Simulation summary

We ran ωB97X-D3(BJ) on gaseous MgCl(NiPr2)⁺ (doublet, cation of: chloro(diisopropylamido)magnesium) and found that its Hirshfeld charge on the Mg atom is 0.71 e, its Hirshfeld charge on the Cl atom is -0.31 e, its Hirshfeld charge on the diisopropylamido ligand is 0.60 e, its Hirshfeld spin population on the Mg atom is 0.03, its Hirshfeld spin population on the Cl atom is 0.00 and its Hirshfeld spin population on the diisopropylamido ligand is 0.97.